First-principles data

Crystal	System	Method	Remark	Lower bound on log10 of the oxidized Mo:SiO2 uptake-rate ratio at 150 °C	Lower bound on log10 of the oxidized Mo:SiO2 uptake-rate ratio at 250 °C	Lower bound on log10 of the oxidized Mo:SiO2 uptake-rate ratio at 350 °C	Upper estimate of the log10 relative uptake rate, surface-oxidized Mo versus SiO2, at 150 °C	Upper estimate of the log10 relative uptake rate, surface-oxidized Mo versus SiO2, at 250 °C	Upper estimate of the log10 relative uptake rate, surface-oxidized Mo versus SiO2, at 350 °C
MoO3 (amorphous, OH: 4.1 nm⁻², Mo native oxide model) vs SiO2 (amorphous, OH: 4.1 nm⁻²)	initial uptake of (ethylcyclopentadienyl)(pyrrolyl)ruthenium with no inhibitor, partial pressure of the precursor: 10 Pa	transition-state theory on HSE06-D3(BJ)//r²SCAN+rVV10 (no better than guessing on published processes)	r2SCAN+rVV10 missed its lab check on sticking probabilities; first steps on ideal surfaces, not a film's selectivity; one patch of a glass that a learned potential made; the limits are for a further step that takes 1 s or no time; the slab has a lower form; this approach missed its lab check on selectivity; uptake on SiO2 is rough; uptake on oxidised Mo is rough	-0.2	-3.3	0.1	6.1	5.1	4.4